Simulation summary

When In2Te (space group P-3m1) is calculated with r²SCAN+rVV10, the energy of the cheapest swap of two unlike atoms is 0.71 eV.
We ran r²SCAN+rVV10 on SnSc3O (space group Pm-3m, cubic) and found that its energy of the cheapest swap of two unlike atoms is 2.92 eV.
We ran r²SCAN+rVV10 on BeMgSi2P4 (space group C2, monoclinic) (elements: metals) and found that its energy of the cheapest swap of two unlike atoms is 0.37 eV.
We ran r²SCAN on HgAg4Ge2S7 (space group Cc, monoclinic) and found that its energy of the cheapest swap of two unlike atoms is -0.01 eV.
When Mo3Hf2Si4 (space group P41212, tetragonal) (elements: metals) is calculated with r²SCAN, the energy of the cheapest swap of two unlike atoms is 1.49 eV.
We ran r²SCAN+rVV10 on Ni3Ta2S8 (space group Pbam, orthorhombic) and found that its energy of the cheapest swap of two unlike atoms is 2.53 eV.
We ran r²SCAN+rVV10 on L21 GaMnNi2 (elements: metals) and found that its energy of the cheapest swap of two unlike atoms is 0.67 eV.
We ran r²SCAN+rVV10 on Lu2GeTe (space group I41/amd) (elements: metals) and found that its energy of the cheapest swap of two unlike atoms is -0.15 eV.
We ran r²SCAN on ZnCd2Te3 (space group Imm2, orthorhombic) (elements: metals) and found that its energy of the cheapest swap of two unlike atoms is 0.02 eV.
When IrSbTe (space group P213) is calculated with r²SCAN, the energy of the cheapest swap of two unlike atoms is 0.15 eV.
When YPtBi (space group F-43m) is calculated with r²SCAN+rVV10 (remark: another defect is cheaper), the energy of the cheapest swap of two unlike atoms is 4.49 eV.
When CdGeO3 ilmenite (space group R-3) is calculated with r²SCAN+U, the energy of the cheapest swap of two unlike atoms is 3.05 eV.
We ran r²SCAN on CrB-type GaLa (remark: another defect is cheaper) and found that its energy of the cheapest swap of two unlike atoms is 3.41 eV.
We ran r²SCAN on Zn3Ti3N (space group Fd-3m, cubic) and found that its energy of the cheapest swap of two unlike atoms is 3.15 eV.
We ran r²SCAN on CoTcTi2 (space group Fm-3m, cubic) and found that its energy of the cheapest swap of two unlike atoms is 0.22 eV.
We ran r²SCAN on beta-Mg24Y5 and found that its energy of the cheapest swap of two unlike atoms is 0.31 eV.
When WV3Te7Se (space group R3m, rhombohedral) is calculated with r²SCAN+rVV10, the energy of the cheapest swap of two unlike atoms is 0.56 eV.
When CaMo2O4 (space group Fd-3m) is calculated with r²SCAN+U, the energy of the cheapest swap of two unlike atoms is 2.14 eV.
We ran r²SCAN on LiY3Al2 (space group P-3m1) and found that its energy of the cheapest swap of two unlike atoms is -0.20 eV.
When silver gallium ditelluride (space group I-42d, tetragonal) is calculated with r²SCAN+rVV10, the energy of the cheapest swap of two unlike atoms is 1.13 eV.
We ran r²SCAN on ZnIrHf (space group Cmcm, orthorhombic) and found that its energy of the cheapest swap of two unlike atoms is 1.95 eV.
When Al3Co2 (space group P-3m1, trigonal) (elements: metals) is calculated with r²SCAN, the energy of the cheapest swap of two unlike atoms is 1.09 eV.
We ran r²SCAN on MoZrN (space group P4/nmm, tetragonal) and found that its energy of the cheapest swap of two unlike atoms is 3.33 eV.
We ran r²SCAN on Ta6Fe7 (space group R-3m) and found that its energy of the cheapest swap of two unlike atoms is 0.50 eV.
When GaFeMn14 (space group Cmmm, orthorhombic) is calculated with r²SCAN, the energy of the cheapest swap of two unlike atoms is -0.22 eV.
When Al3Zr3N (space group Fd-3m, cubic) (elements: metals) is calculated with r²SCAN, the energy of the cheapest swap of two unlike atoms is 3.02 eV.
When HfCu2Ba2S5 (space group C2/m, monoclinic) is calculated with HSE, the energy of the cheapest swap of two unlike atoms is 1.49 eV.
When IrPr2Si2 (space group C2/m, monoclinic) is calculated with r²SCAN, the energy of the cheapest swap of two unlike atoms is 1.58 eV.
We ran r²SCAN+rVV10 on Bi2Hg (space group P-3m1, trigonal) and found that its energy of the cheapest swap of two unlike atoms is 0.44 eV.
We ran r²SCAN on CoScGe2 (space group Pbam, orthorhombic) and found that its energy of the cheapest swap of two unlike atoms is 1.86 eV.
We ran r²SCAN+rVV10 on Cu2BeSnTe4 (space group I-4) and found that its energy of the cheapest swap of two unlike atoms is 0.28 eV.
We ran HSE on wurtz-kesterite CZSiS and found that its energy of the cheapest swap of two unlike atoms is 0.29 eV.